| compound | space group | case | theory | volume [Å³ per atom] |
|---|---|---|---|---|
| F₂NbO₈TaZr₂ | P2 | +1.5% biaxial strain in the (001) plane | r²SCAN+D3(BJ)-ATM | 13.5 |
| Br₄CuSr | I4/mcm | - | r2SCAN | 29.7 |